First-principles data

Zr2MoN3 in P-3m1 / DFT (PBEsol) / density of states N(E) averaged over approximately EF ± 0.2 eV: 0.511 states/eV per atom